compound & system & theory & remark & result \\
\hline
reaction Ru(acac)3(g) + SiH3CH3(g) → RuSi(s) + 2 CH2CCCCH2(g) + 6 CO(g) + 19/2 H2(g) & acac: acetylacetonate & RPBE//rev-vdW-DF2 & this method missed its lab check, putting depositions too far uphill & reaction energy (electronic) 13.63 eV; Gibbs reaction energy at 200 °C, all gases at 1 bar each 0.70 eV; Gibbs reaction energy at 300 °C, all gases at 1 bar each -1.50 eV; Gibbs reaction energy at 400 °C, all gases at 1 bar each -3.71 eV \\
clean Si0.5Ge0.5(001)-2×1 & band of the symmetric Si-H stretch of SiH3 bonded to Si (one mode per cell) at the reacting site after the step SiH4(g) → SiH3* + H* (at the two atoms of one dimer (bare Si and bare Si)), 2.5 nm² cell & PBEsol & not checked against measurements; the product may have lower forms; rough, from few k-points & absolute IR intensity A per cell (E ∥ surface, both directions summed) 56 km/mol \\
one zinc atom incorporated on the molybdenum sublattice of Mo₃Si at 1.5 Å below the silicon-terminated (110) face & Zn displaced from the lattice site after relaxation & rev-vdW-DF2 & - & height h of Zn above the top atoms of the bare surface -0.15 angstrom; off-site displacement of Zn 1.38 angstrom; minimum Zn–Si interatomic distance 2.34 angstrom; minimum Zn–Mo interatomic distance 2.70 angstrom; Bader net atomic charge Q(Zn) -0.07 e; maximum atomic displacement d_max in the host 0.16 angstrom \\
reaction [Fe(H₂O)₆]³⁺ + C₃H₆NO₂⁻ ⇌ [Fe(C₃H₇NO₂)(OH)(H₂O)₄]²⁺ + H₂O in aqueous solution & ligand, in any protonation state: β-alaninate & r2SCAN-D4/SMD//B3LYP-D4 with no outer waters & the same calculation in ωB97M-V/SMD missed its lab check; the method's mean absolute error on like measurements is 8.8 log units & log K for binding at 25 °C 27.9 \\
gas-phase reaction Fe(tfac)2 → Fe(tfac) + tfac & tfac: trifluoroacetylacetonato & a collision-limit estimate on ωB97M-V//PBE0-D3(BJ) & not checked against measurements; a ground state's spin is unsure & log10 of the upper limit to the high-pressure-limit rate constant (s⁻¹) at 200 °C -32.5; log10 of the upper limit to the high-pressure-limit rate constant (s⁻¹) at 300 °C -23.2; log10 of the upper limit to the high-pressure-limit rate constant (s⁻¹) at 400 °C -16.6 \\
reaction Ir(MeCp)(cod)* + O* → Ir(MeCp)* + cyclo[CH(O)CH2CH2CHCHCH2CH2CH]* on Ir(111) & cod: 1,5-cyclooctadiene & rev-vdW-DF2 & this method puts whole depositions too far uphill & ΔE of reaction with adsorbates at infinite separation -1.91 eV \\
gas-phase dissociative electron attachment e⁻ + As(vinyl) → As + C2H3⁻ & - & CCSD(T)//ωB97X-D3(BJ) & not checked against measurements & thermochemical onset at 0 K 2.06 eV \\
gas-phase dissociative ionization e⁻ + SiH3(StBu) → SiH2(StBu) + H⁺ + 2 e⁻ & - & PBE0-D3(BJ)//ωB97X-D3(BJ) & not checked against measurements & thermochemical onset at 0 K 17.20 eV \\
InSb-I & Sn-for-In substitution, atoms exchanged with reservoirs of the pure elements & HSE06 & an unsure finite-size correction; not checked against measurements & defect formation enthalpy with the Fermi energy at midgap 0.38 eV; defect charge state q (EF at midgap) 1 e; formation energy in the +1 charge state with the Fermi level at the valence band maximum 0.20 eV \\
BC on the (0001) surface of ruthenium & - & r2SCAN+rVV10//rev-vdW-DF2 & the same calculation in rev-vdW-DF2 missed its lab check & formation energy w.r.t. BH₃(g) + CH₄(g) + H₂(g) 0.07 eV \\
gas-phase dissociative electron attachment e⁻ + PPhCl2 → PPhCl + Cl⁻ & - & PBE0-D3(BJ)//ωB97X-D3(BJ) & not checked against measurements & thermochemical onset at 0 K -0.29 eV \\
amorphous phase of In-Ga-Zn-O with 1:3:6 cation stoichiometry & Ga atom (neighbours O at 1.83, 1.88 and 1.88 Å; H at 1.59 Å; nearest metal Zn at 3.05 Å; 1.59 Å from the defect) at an O vacancy holding one H (charge +1; as H on metal; the missing O was bonded to 2 Ga and 2 Zn; nearest metals Ga at 1.8 Å, Ga at 2.3 Å, Zn at 2.3 Å, Zn at 2.5 Å and Zn at 3.2 Å) & r2SCAN & not checked against measurements; a learned potential made the glass; without the cell's charged background, about 0.2 eV higher per unit of positive charge; with the core hole its sign may differ & initial-state Ga 1s core-level binding energy shift relative to the Ga average in the defect-free film 0.08 eV; initial-state chemical shift of the Ga 1s XPS binding energy from the same atom's defect-free value -0.13 eV \\
NH₃* + F* → NH₂* + HF* on Al-terminated Al₃Ti(110) & - & harmonic transition-state theory on RPBE//rev-vdW-DF2 & a lower minimum lies just before the saddle & log₁₀(k1/s⁻¹), forward step, per site with θ = 1 for each adsorbed reactant, T = 200 °C -1.7; log₁₀(k1/s⁻¹), forward step, per site with θ = 1 for each adsorbed reactant, T = 300 °C 0.8; log₁₀(k1/s⁻¹), forward step, per site with θ = 1 for each adsorbed reactant, T = 400 °C 2.5 \\
gaseous (CF3)2CO & name: hexafluoroacetone & ωB97M-V//ωB97X-D3(BJ) & not checked against measurements & vertical electron affinity (VEA) 0.54 eV; VDE of the anion 2.14 eV \\
bare (001)-oriented monoclinic WO₃ surface & ordered monolayer of the carboxylic acid C13H26O2 (R-COOH → RCOO* + H*, R = dodecyl, H* on a surface anion), molecular coverage 3.69 nm⁻², 2 per periodic cell & rev-vdW-DF2 & this kind of calculation missed its lab check; such tilts were far too large; protons moved, so the layer isn't quite the equation's product & mean θ_tilt (tail axis to surface normal) 49 ° \\
an O vacancy near the interface of nitrided SiO2 on Si(001) & 1.1 Å into the Si from interface 1, total charge 0, reaction: Si-Si + H2 → Si-H + H-Si & r2SCAN+rVV10 & one path at one site in one model; not checked against measurements & relative energy of the initial state (zero: separated neutral site and H₂ gas molecule) 0.45 eV; ETS relative to neutral site + H₂(g) 2.26 eV; energy of the reaction-path end point relative to the neutral site and H₂ at infinite separation 0.69 eV \\
isolated neutral Ru–W atom pair & most stable electronic state found within the spin-unrestricted approach & scalar-relativistic MP2 & less sure, as one determinant describes the pair poorly; unlike r2SCAN's & net number of unpaired spins at a separation of 2 Å 0.00 \\
isolated neutral Sc–In atom pair & most stable electronic state found, E = 0 for the dissociated atoms & scalar-relativistic MP2 & not checked against measurements & interatomic potential at 0.7 Å 584.8 eV; interatomic potential at 0.8 Å 354.3 eV; interatomic potential at 0.9 Å 226.0 eV; interatomic potential at 1 Å 149.6 eV; interatomic potential at 1.1 Å 101.2 eV; interatomic potential at 1.2 Å 69.22 eV \\
NiCl2(10-14) & reaction Ni* + Cl* + iPrOH(g) → Ni(OiPr)* + HCl(g) at a top Ni atom (originally bonded to 5 Cl), 1.44 nm² cell & HSE06-D3(BJ)//r2SCAN+rVV10 & not checked against measurements & reaction energy of the ligand's uptake 0.64 eV \\
the gas-phase dissociative electron attachment e⁻ + AlH2(OSiMe3) → AlH(OSiMe3)⁻ + H & - & ωB97M-V//ωB97X-D3(BJ) & not checked against measurements & thermochemical onset at 0 K 2.34 eV \\
gaseous MoSCl4 & name: tetrachlorosulfidomolybdenum & ωB97M-V//ωB97X-D3(BJ) & - & proportion of Mo 4d character in the extra electron's orbital in the optimised anion structure 68 %; proportion of Cl 3p character in the extra electron's orbital in the optimised anion structure 29 %; √⟨r²⟩ of the excess-electron orbital at the anion's equilibrium structure 1.6 angstrom \\
TiCl4 adsorbed on fluorinated monoclinic ZrO2(-111), with 18.0 F per nm² & coverage 0.75 per nm², intact & ωB97M-V//r2SCAN+rVV10 & not checked against measurements; partly dissociated, with a bond stretched by over 18%; the surface is metastable, as it has a lower form; a bond of the surface opens & binding energy to the surface (negative if bound) -1.04 eV \\
hydroxylated monoclinic HfO2(001), with 7.6 bridging OH per nm², after adsorbing 1.9 HCl per nm² & reaction HCl(g) → HCl(surface, split or whole), 1.05 nm² cell & rev-vdW-DF2//r2SCAN+rVV10 & not checked against measurements & cumulative average reaction energy up to this coverage, starting from zero -1.47 eV; coverage-averaged reaction energy, 0.9 nm⁻² → this coverage -1.51 eV \\
dissociative electron attachment to gas-phase MoOCl₃ yielding MoOCl₂⁻ + Cl & - & ωB97M-V//ωB97X-D3(BJ) & not checked against measurements & thermochemical onset at 0 K 1.01 eV \\
amorphous phase of In-Ga-Zn-O with 5:1:6 cation stoichiometry & O atom (bonded to 2 In, 1 Ga and 1 Zn; 2.70 Å from the defect) at an O vacancy holding two H (charge 0; as two H on metals; the missing O was bonded to 3 In; nearest metals In at 2.0 Å, In at 2.4 Å, In at 2.5 Å, In at 2.6 Å and In at 3.1 Å) & HSE06 on r2SCAN geometries & such values missed their lab check; a learned potential made the glass; includes a lasting rearrangement of the glass & ¹⁷O quadrupole coupling constant (C_Q) -2.86 MHz \\
homogeneous gas reaction in which NbBr₅ and SiH₂Cl₂ swap ligands to yield NbBr₄Cl and SiH₂BrCl & - & transition-state theory with Eckart tunneling on r2SCAN-D4//ωB97X-D3(BJ) & not checked against measurements & log10 of the high-pressure-limit rate constant (cm³ molecule⁻¹ s⁻¹) at 100 °C -25.9; log10 of the high-pressure-limit rate constant (cm³ molecule⁻¹ s⁻¹) at 200 °C -23.6; log10 of the high-pressure-limit rate constant (cm³ molecule⁻¹ s⁻¹) at 300 °C -22.1; log10 of the high-pressure-limit rate constant (cm³ molecule⁻¹ s⁻¹) at 400 °C -21.0 \\
gas-phase dissociative electron attachment e⁻ + Ge(O)Me → GeMe⁻ + O & - & r2SCAN-D4//ωB97X-D3(BJ) & not checked against measurements & thermochemical onset at 0 K 3.91 eV \\
beta-Si₃N₄ & Sb-for-N substitution, N site in a shell of 3 Si, mean radius 1.74 Å, charge states -3 and -4 with net moments of 1 μB and 0 μB respectively & DD-r2SCAN & it has rearranged away from the named sites; one charge is never the lowest (negative U); an unsure charge correction; such values missed their lab check & lattice relaxation energy in charge state -3, starting from the relaxed structure of charge state -4 0.91 eV; HR factor, q = -3, starting at the q = -4 geometry 38; effective mode energy in charge state -3, one-dimensional -3/-4 configuration coordinate 19 meV; lattice relaxation energy in charge state -4, starting from the relaxed structure of charge state -3 0.93 eV; HR factor, q = -4, starting at the q = -3 geometry 34; effective mode energy in charge state -4, one-dimensional -3/-4 configuration coordinate 22 meV \\
bare Co(0001) & reaction Ru(tmm)(CO)3 → C7H5O3Ru* + H* (by C-H scission; Ru(tmm)(CO)3 = tricarbonyl(trimethylenemethane)ruthenium) at a full inhibitor layer of bis(dimethylamino)dimethylsilane (bound by SiMe2(NMe2)2 → SiC6H17N2* + ½ H2; 0.7 per nm²), 1.47 nm² cell, gas at 10 Pa & transition-state theory on r2SCAN+rVV10 & not checked against measurements; with estimated vibrations & Arrhenius activation energy of the reaction from the adsorbed state at 250 °C 0.59 eV; log10 of the attempt frequency for reaction from the adsorbed state in s⁻¹ at 250 °C 12.8; log10 k_fwd (k_fwd in s⁻¹, adsorbed reactant) at 250 °C 7.1; log kb (base 10, backward reaction, s⁻¹) at 250 °C 9.4; log10 of the fraction of impinging molecules that react at 250 °C 0.0 \\
gas-phase reaction RuO4 + SiH3OH → RuO3(OSiH3)(OH) & second reactant: a molecular model of a lone silanol, in its smallest model; surface modeled: silica & ωB97M-V//ωB97X-D3(BJ) & - & Eckart tunneling correction factor for the highest transition state at 100 °C 2; Eckart tunneling correction factor for the highest transition state at 200 °C 1.5; Eckart tunneling correction factor for the highest transition state at 300 °C 1.3; Eckart tunneling correction factor for the highest transition state at 400 °C 1.2 \\
vitreous Y₂Si₂O₇ & reaction Y-O + H2O → Y-OH + H-O of one molecule with one Y-O bond, site: one bond selected for low TS energy, length: 2.39 Å, attacked Y neighbours: 8 O, leaving O neighbours: 1 Si + 2 Y, angles to the bond at O: 92°, 112° & PBE0-D3(BJ) on r2SCAN+rVV10 geometries & the same calculation in r2SCAN+rVV10 missed its lab check on reaction energies; a learned potential made the glass; other bonds change too; the search is unsure in glasses with a metal; the molecule falls apart with no barrier & product-state energy with the free molecule plus empty glass as the zero of energy (negative = more stable) -1.28 eV \\
Mo/Cu(111) (single adatom, 3% biaxial tensile strain) & - & transition-state theory on RPBE with r2SCAN+rVV10's prefactor & not checked against measurements; only a scale, as the barrier is under 3 kT & hopping rate per path in the easiest direction at 25 °C 6.4e+11 s⁻¹; hopping rate per path in the easiest direction at 100 °C 7.4e+11 s⁻¹; hopping rate per path in the easiest direction at 250 °C 8.6e+11 s⁻¹; hopping rate per path in the easiest direction at 400 °C 9.4e+11 s⁻¹ \\